Simulation summary

Crystal & Symmetry & Theory & Result \\
\hline
thallium aluminum sulfate & P-3m1, No. 164 & r2SCAN & number of 6s electrons per thallium atom in filled states 2.0; thallium 6s band centre (filled states only, valence band top at zero) -1.69 eV; number of 6p electrons per thallium atom in filled states 0.4; thallium 6p band centre (filled states only, valence band top at zero) -3.44 eV; number of 3p electrons per aluminum atom in filled states 0.8; aluminum 3p band centre (filled states only, valence band top at zero) -7.40 eV \\
Mg4RhSn2 & Cmmm & r2SCAN & 400–700 nm absorption cross section per volume of a sphere in water in the small-particle limit 15 μm²/μm³; 700–1350 nm absorption cross section per volume of a sphere in water in the small-particle limit 5.5 μm²/μm³ \\
AsP5 & Cm, No. 8 & r2SCAN+rVV10 & valence-band density-of-states effective mass 0.69 m₀; 300 K effective density of valence-band states NV 1.4e+19 per cm³; VB1–VB2 splitting 0.82 eV \\
germanium tetrachloride & P2_1/c, No. 14 & r2SCAN+rVV10 & number of 4s electrons per germanium atom in filled states 1.1; germanium 4s band centre (filled states only, valence band top at zero) -9.78 eV; number of 4p electrons per germanium atom in filled states 1.9; number of 3p electrons per chlorine atom in filled states 5.3; chlorine 3p band centre (filled states only, valence band top at zero) -1.29 eV \\
C40H20F10O6 & P-1, No. 2 & r2SCAN+rVV10 & Bader volume averaged over C sites 9.3 Å³; Bader volume averaged over H sites 6.5 Å³; Bader volume averaged over O sites 15.3 Å³; Bader volume averaged over F sites 15.6 Å³ \\
PdRhTiSe4 & Cm, No. 8 & r2SCAN & unscreened free-electron (Drude) plasma energy 2.71 eV; smallest principal value of unscreened ħω_p 2.04 eV; energy of the lowest plasmon mode 20.06 eV; percentage of solar radiation absorbed by an opaque slab 50 %; visible light transmission (VLT) through a 10 nm film 31 %; spectral width of the indefinite-permittivity range 0.00 eV \\
YRh2In5 & Immm & r2SCAN & number of 4d electrons per yttrium atom in filled states 1.8; occupied Y 4d band centre relative to EF -2.05 eV; number of 4d electrons per rhodium atom in filled states 8.5; occupied Rh 4d band centre relative to EF -2.27 eV; number of 5s electrons per indium atom in filled states 1.0; occupied In 5s band centre relative to EF -6.00 eV \\
RbAuBr2Cl & I4/mmm, No. 139 & r2SCAN+rVV10 & n-type DOS effective mass 1.2 m₀; conduction-band effective DOS at 300 K 3.5e+19 per cm³; energy of the next conduction band above the lowest one 2.72 eV; hole mass 0.14 m₀; valence-band density-of-states effective mass 0.64 m₀; 300 K effective density of valence-band states NV 1.3e+19 per cm³ \\
YAg6Zn6 & Immm, No. 71 & r2SCAN & number of 4d electrons per yttrium atom in filled states 2.5; occupied Y 4d band centre relative to EF -2.29 eV; number of 4d electrons per silver atom in filled states 9.8; occupied Ag 4d band centre relative to EF -5.17 eV; number of 3d electrons per zinc atom in filled states 10; occupied Zn 3d band centre relative to EF -7.72 eV \\
BaZn & P63/mmc & r2SCAN+rVV10 & elastic constant C11 31.8 GPa; elastic constant C12 16.9 GPa; elastic constant C13 8.2 GPa; elastic constant C33 12.1 GPa; elastic constant C44 3.4 GPa \\
CaPd6Ga12 & R-3m, No. 166 & r2SCAN & average Bader charge of Ca 1.43 e; average Bader charge of Pd -0.75 e; average Bader charge of Ga 0.26 e \\
Y5Cu3 & P-1, No. 2 & r2SCAN & volume magnetization μ0M 0.027 T; spin polarization of the density of states at the Fermi level -12 % \\